Compound, Case, Functional, Remark, Bulk-referenced out-of-plane strain between cation planes 2 and 3 (labeled from the face with positive bound polarization charge) [%], Bulk-referenced out-of-plane strain between cation planes 3 and 4 (labeled from the face with positive bound polarization charge) [%], Bulk-referenced out-of-plane strain between cation planes 4 and 5 (labeled from the face with positive bound polarization charge) [%]
"freestanding (111)-oriented Hf₀.₅Zr₀.₅O₂ thin film 5 cation layers thick, cut from the ferroelectric orthorhombic Pca2_1 phase", "spontaneous polarization along c, Hf and Zr on alternating atomic planes, substitutional NH on O sites at 2 per 45 Å² of each surface", r²SCAN+rVV10, not checked against measurements, 0.4, -0.5, -0.2